Calculated properties

titanium(IV) oxide [Fm-3m, no. 225], at the lattice parameters of ZrO2 by PW91 -> hole eff. mass (directional harmonic avg.) 0.572 m₀ [lab value: unstrained TiO2 (anatase, I41/amd): hole mass = 0.8 m_e (298 K)]
Si4Ge3C [P-43m, no. 215], (111)-plane biaxial strain: +3%, cell clamped out of plane by DFT (PBEsol) (remark: doubtful) -> near-Fermi-level density of states (DOS, window half-width ≈ 0.2 eV) 0.074 states/eV per atom